Within transition-state theory on r²SCAN+rVV10, the reaction [C2H3O2]* + Ru(tmm)(CO)3 → [C2H3O2]Ru(tmm)(CO)2* + CO (Ru(tmm)(CO)3 = tricarbonyl(trimethylenemethane)ruthenium) at a full inhibitor layer of acetic acid (bound by AcOH + OH* → C2H3O2* + H2O; 3.8 per nm²), less one molecule per cell, on amorphous RuO2 film on Ru(0001) bearing 3.8 OH/nm² (model of the native oxide on Ru) (at a gas pressure of 10 Pa, in a 1.57 nm² simulation cell) (remark: not checked against measurements; an unconfirmed saddle; one patch of a glass that a learned potential made; the reference layer relaxed to a lower form; with estimated vibrations) is found to have a log10 of the attempt frequency for reaction from the adsorbed state in s⁻¹ at 250 °C of 12.4 and a log10 k_fwd (k_fwd in s⁻¹, adsorbed reactant) at 250 °C of -8.4.

A surface Ir atom (bonded to 9 Ir, and to O of the adsorbate; 1.2 Å below the adsorbate-free surface's top heavy atom) beside intact adsorbed OH on Ir(111) slab with a p(2×2) array of O adatoms in threefold fcc positions (¼ monolayer) (coverage 0.98 × 10¹⁴ cm⁻²) was studied in RPBE ΔSCF on r²SCAN+rVV10 geometries, where its binding energy Eb of the iridium 4f7/2 level with respect to the Fermi energy after calibration to one experimental line equals 60.79 eV and its Ir 4f7/2 binding energy shift relative to the substrate peak equals -0.01 eV.

Within LAK, Co2ScSi2 in I4/mmm, tetragonal (r²SCAN geometry) is found to have a product of bulk resistivity and electron mean free path for current along a, with constant mean free path of 18.2 ×10⁻¹⁶ Ω m², a ρ₀λ product along c (constant mean free path approximation) of 10.5 ×10⁻¹⁶ Ω m² and a resistivity times electron mean free path (same λ for all states, from the directional mean of the conductivity) of 14.6 ×10⁻¹⁶ Ω m².

Within DD-RSH-CAM, Co on Si's site in Si2ON2 in Cmc21 (remark: this method missed its lab check on levels) is found to have a ZPL (h⁺ capture at q = -2) of 4.46 eV, a relaxation energy for hole capture in charge state -2 of 0.92 eV, an avg. phonon energy (h⁺ capture at q = -2) of 110 meV, a lower-bound estimate of the Huang–Rhys parameter S for hole trapping in charge state -2 of 8.4, a classical energy barrier for hole capture by multiphonon emission at charge -2 of 3.39 eV and a photoluminescence peak energy for radiative recombination of a valence-band hole with the defect in charge state -2 of 3.54 eV.

Within LC-ωPBE-D3(BJ)/SMD//B3LYP-D4, OH⁻ attack on cluster-modeled low-k organosilicate (Si(OH)3-CH3) in water with Si-C bond rupture (explicit solvation by 3 further H2O, 1 mol dm⁻³ etchant, by an associative mechanism) (remark: this method missed its lab check; the change with temperature is unreliable) is found to have a log10 of the Eyring rate constant per bond (s⁻¹) at 80 °C and 1 M etchant of -9.7.

Within r²SCAN + spin-orbit coupling + Boltzmann transport with a constant mean free path, T2-molybdenum borosilicide (r²SCAN geometry) (remark: not checked against measurements) is found to have a three-axis-averaged transverse orbital Δρ/ρ(0) at Bℓ = 100 T nm (ℓ the mean free path) of 3.9 %, a three-axis-averaged transverse orbital Δρ/ρ(0) at Bℓ = 1000 T nm (ℓ the mean free path) of 58 %, a longitudinal Lorentz-force magnetoresistance Δρ/ρ0 (three-axis mean, B × mean free path = 100 T nm) of 2.0 % and a longitudinal Lorentz-force magnetoresistance Δρ/ρ0 (three-axis mean, B × mean free path = 1000 T nm) of 23 %.

Within r²SCAN+rVV10, the band of the C-H stretch of CH2 bonded to C and three Ru (the higher in wavenumber of 2 such; one mode per cell) at the reacting site before the step Et* + H* → C2H6 (earlier: C2H6 dissociates at a bond to H) on uncovered (0001) face of ruthenium (A_cell = 1.0 nm²) (remark: such values missed their lab check in r2SCAN+rVV10) is found to have an ω_harm of 2403 cm-1 and a harmonic frequency of the deuterated isotopologue (D replacing H) of 1765 cm-1.

Ru substituting for Al at the Σ9 (221)[1-10] symmetric tilt grain boundary in CsCl-type RuAl (3.75 solute atoms per nm²) was studied in PBEsol + Landauer transport (remark: the same calculation in r2SCAN missed its lab check on pure metals' clean boundaries; may not be converged), where its solute-induced increase in specific grain boundary resistance equals 0.587 fΩ m², its RA product equals 1.41 fΩ m², its mean electron reflectivity equals 66.0 % and its Landauer G/A equals 0.4691 ×10¹⁵ S/m².

Within scalar-relativistic MP2, a neutral B atom interacting with a neutral Ca atom in vacuum (lowest-energy electronic solution found, head-on encounter, energy as ECM) (remark: not checked against measurements) is found to have a r_min at 1000 eV of 0.3022 Å and a r_min at 3000 eV of 0.1758 Å.

a 3-atom Ni cluster on Si(111), with one CH3 on each top Si atom (lowest form found, unreacted with the surface) was studied in PBEsol (remark: the same calculation in r2SCAN+rVV10 missed its lab check; an atom lies within the surface; may include a change of the surface itself; a cluster fell apart in this method; the flat form isn't level), where its energy per atom to break the cluster up completely into isolated adatoms on the surface equals 0.17 eV, its binding energy of one atom to the rest of the adsorbed cluster, relative to an isolated adatom (positive if bound) equals 1.92 eV, its formation energy per atom with respect to bulk metal equals 0.33 eV and its binding energy per atom relative to free atoms (positive = bound) equals 5.13 eV.

Within CCSD(T)//ωB97X-D3(BJ), the gas-phase conversion of AlH(CH3)2 to Al(CH3O)(CH3)2 via protonolysis by CH3OH with release of H2 is found to have a molar reaction enthalpy ΔrH at T = 298 K of -133.9 kJ/mol.

Within r2SCAN, an O atom (bonded to 3 In and 1 Ga; 3.06 Å from the defect) at interstitial H (charge -1; as a hydroxyl; nearest metals Ga at 2.4 Å, Zn at 2.5 Å, Ga at 2.8 Å, Ga at 2.9 Å and In at 3.0 Å) in amorphous indium gallium zinc oxide with an atomic ratio of In:Ga:Zn = 4:2:3 (remark: not checked against measurements; a learned potential made the glass; it may ionize in a larger cell; metals trap two of the electrons, and in HSE06 such forms are almost never as stable as charge +1; includes a lasting rearrangement of the glass; without the cell's charged background, about 0.2 eV higher per unit of positive charge; with the core hole its sign may differ) is found to have an O 1s XPS binding energy shift (initial-state approximation) referenced to the mean of all O sites in the defect-free film of -0.16 eV and a change in the atom's initial-state O 1s binding energy on introducing the defect of -0.29 eV.

Within r2SCAN, a silicon dangling bond (three carbon neighbors) with added hydrogen near the interface between SiO2 and the polar faces of 4H-SiC (model 3) (at a depth of 0.7 Å in 4H-SiC, measured from interface 1 between its Si face (0001) and SiO2) (remark: one site in one model; a lower structure may be missing; the same calculation in HSE06 missed its lab check) is found to have a binding energy (positive if bound) relative to interstitial H 5.0 Å into the 4H-SiC (Fermi level at the VBM of 4H-SiC) of 1.38 eV, a binding energy (positive if bound) relative to interstitial H 5.0 Å into the 4H-SiC (Fermi level at mid-gap of 4H-SiC) of 3.75 eV and a binding energy (positive if bound) relative to interstitial H 5.0 Å into the 4H-SiC (Fermi level at the CBM of 4H-SiC) of 2.58 eV.

Within PBE0-D3(BJ)//ωB97X-D3(BJ), As–S bond scission on electron attachment to gas-phase AsS giving As⁻ and neutral S (remark: not checked against measurements) is found to have a thermochemical onset at 0 K of 3.21 eV.

A free-standing 1.04 nm diameter [110] nanowire of W in Im-3m (24 atoms per repeat) was studied in RPBE on rescaled r²SCAN geometries (remark: this method missed its lab check on elements' work functions), where its Φ equals 4.19 eV.

An O atom (bonded to 2 In and 1 Zn; 2.74 Å from the defect) at interstitial H (charge -1; as H on metal; nearest metals Zn at 1.7 Å, In at 1.8 Å, Zn at 2.7 Å, Zn at 2.8 Å and Zn at 2.8 Å) in amorphous In-Zn oxide (In:Zn = 1:1) was studied in r2SCAN (remark: not checked against measurements; a learned potential made the glass; usually not the lowest form at this charge; without the cell's charged background, about 0.2 eV higher per unit of positive charge; with the core hole its sign may differ), where its O 1s XPS binding energy shift (initial-state approximation) referenced to the mean of all O sites in the defect-free film equals -0.46 eV and its change in the atom's initial-state O 1s binding energy on introducing the defect equals -0.38 eV.

Within RPBE, W on the Ti site at the (131) twin boundary in C54 TiSi2 (Γ = 1/0.73 atoms/nm², orthorhombic axes labelled so that a < b < c) (remark: not checked against measurements) is found to have a minimum segregation energy over all sites, relative to a substitutional site in bulk TiSi2 (negative if bound) of 0.08 eV.

P_O in alpha-aluminum oxide (spin-polarized, total moment 0 μB at charge state +1 and 1 μB at charge state 0) was studied in HSE06 (remark: a lower electronic state was found; such barriers missed their lab check, and real ones can be far lower), where its classical barrier for electron capture at charge state +1 (configuration-coordinate diagram) equals 0.33 eV and its Marcus barrier for electron capture in charge state +1 equals 0.35 eV.

Within r²SCAN+rVV10, a single Cr adatom on free-standing monolayer h-BN with one B monovacancy under 6% biaxial tensile strain (remark: not checked against measurements; leaving the opening costs more) is found to have a ΔE‡ for passage through the sheet, relative to the landing site of 0.47 eV.

Within ωB97M-V//ωB97X-D3(BJ), the gas-phase dissociation Hguan⁺ → guan + H⁺ (parent molecule: N,N'-diisopropyl-N'',N''-dimethylguanidine, guan: the neutral radical of the N,N'-diisopropyl-2-dimethylamidoguanidinato ligand) (remark: not checked against measurements) is found to have a dissociation energy (T = 0 K) of 10.44 eV.

Within r2SCAN, the Si_Ga–O_i center in IGZO in P2/m, monoclinic (defect of net charge -1 at the O position 1.89–1.90 Å from 2 Ga atoms and 1.99–2.34 Å from 2 Zn atoms, row-wise Ga/Zn order) (remark: such values missed their lab check, which had only other elements) is found to have a defect-induced change in the 2p binding energy of one gallium atom 2.4 Å from the center of the defect (initial-state model, relative to the perfect crystal) of -0.37 eV, a defect-induced change in the 2p binding energy of one zinc atom 2.5 Å from the center of the defect (initial-state model, relative to the perfect crystal) of -0.56 eV, a defect-induced change in the 2p binding energy of one zinc atom 2.6 Å from the center of the defect (initial-state model, relative to the perfect crystal) of -0.35 eV, a defect-induced change in the 2p binding energy of one zinc atom 3.2 Å from the center of the defect (initial-state model, relative to the perfect crystal) of -0.29 eV and a defect-induced change in the 2p binding energy of one zinc atom 3.5 Å from the center of the defect (initial-state model, relative to the perfect crystal) of -0.33 eV.

Within CCSD(T)//ωB97X-D3(BJ), the gas-phase dissociative ionization e⁻ + SbS → Sb⁺ + S + 2 e⁻ (remark: not checked against measurements; an atom's spin-orbit lowering may be too small) is found to have a thermochemical onset at 0 K of 12.18 eV.

the gas-phase reaction Ti(NMe2)4 + H2 → TiH(NMe2)3 + HNMe2 was studied in CCSD(T)//PBE0-D3(BJ) (remark: not checked against measurements), where its ΔH^‡ at 298 K for one step, referenced to isolated reactants equals 108.3 kJ/mol.

An Al atom (bonded to 3 C, and to N of the surface) of intact adsorbed AlEt3 on a-Si3N4 surface at coverages of 4.3 nm⁻² for NH2 and 4.3 nm⁻² for NH (coverage 0.86 × 10¹⁴ cm⁻²) was studied in HSE06 ΔSCF on r²SCAN+rVV10 geometries (remark: not checked against measurements; one small patch, and a learned potential made the glass; the surface is metastable, as it has a lower form), where its Al 2p3/2 BE shift vs. Al bonded to 3 C in AlEt3(g) equals -3.23 eV.

The etch step (*O)3SiH + HF(g) + NH3(g) → (*O)3SiF + H2(g) + NH3(g) (HF replacing H, with NH3 as the proton's relay) on α-cristobalite SiO2(101) with 4.9 Si-H per nm² (1.63 nm² slab model) was studied in r²SCAN+rVV10, where its highest occupied orbital energy of the initial slab on the absolute vacuum scale equals -8.13 eV, its pre-reaction lowest unoccupied energy level of the slab with respect to vacuum equals -0.74 eV, its vacuum-aligned highest occupied level of the product slab, free of gaseous products equals -8.30 eV and its lowest unoccupied eigenvalue of the reacted slab, referenced to the vacuum level, with no gas-phase products present equals -0.95 eV.

the reaction CH2N* → HCN* + H* on Ni/Si-terminated NiSi(010) (axes b < a < c) was studied in rev-vdW-DF2 (remark: not checked against measurements), where its reaction energy E_rxn, non-interacting separate adsorbates equals 0.09 eV.

a neutral K atom interacting with a neutral Se atom in vacuum (lowest-energy electronic solution found, head-on encounter, energy as ECM) was studied in scalar-relativistic CCSD(T) (remark: not checked against measurements), where its r_min at 1000 eV equals 0.532 Å.

Os3Sn7 in Im-3m (r2SCAN structure) was studied in r2SCAN, where its ballistic conductance per unit area across the (001) plane equals 0.311 ×10¹⁵ S/m², its ballistic conductance per unit area across the (110) plane equals 0.312 ×10¹⁵ S/m² and its ballistic conductance per unit area across the (111) plane equals 0.318 ×10¹⁵ S/m².

Within r2SCAN, a Ga atom (with a share of the trapped electrons; neighbours O at 1.89, 1.91 and 1.96 Å; nearest metal Zn at 2.38 Å; 5.68 Å from the defect) at interstitial H (charge -1; as a hydroxyl; nearest metals Zn at 2.4 Å, Ga at 2.5 Å, Zn at 2.5 Å, Zn at 2.5 Å and Ga at 3.0 Å) in amorphous Ga-Zn mixed oxide with a molar Ga-to-Zn ratio of 1:2 (remark: a learned potential made the glass; metals trap two of the electrons, and in HSE06 such forms are almost never as stable as charge +1) is found to have a ns(defect) − ns(no defect) within the same atom's sphere of 0.10.

Within rev-vdW-DF2, adsorbed layer of N atoms on Al/Co-terminated CoAl(110) (lateral cell area: 0.91 nm²) is found to have a work function at a coverage of 1.1 per nm² of 4.96 eV and a mean net charge per adsorbate from Bader analysis, coverage 1.1 per nm² of -1.69 e.

LuRuGe in Pnma (r2SCAN structure, axes b < a < c) was studied in LAK, where its ⟨vF⟩ equals 3.28 ×10⁵ m/s.

HF on the silicon-terminated IrSi(011) surface, Miller index referred to axes b < a < c was studied in r²SCAN+rVV10//rev-vdW-DF2 (remark: the same calculation in rev-vdW-DF2 missed its lab check), where its adsorption energy E_ads (negative = bound) equals -0.39 eV.